PBEsol on rescaled r2SCAN geometries run on Nb in Im-3m, no. 229, freestanding 2.97 nm (111) film, at 300 K, for charge transport in the [1-21] direction in a slab of 31 atomic planes (remark: not checked against measurements; a slightly lower magnetic state may exist) finished: G_ball/W (ΔEF = -0.2 eV) = 35.3 G₀/nm, G_ball/W (ΔEF = -0.1 eV) = 30.7 G₀/nm, G_ball/W (ΔEF = +0.1 eV) = 27.1 G₀/nm, G_ball/W (ΔEF = +0.2 eV) = 26.5 G₀/nm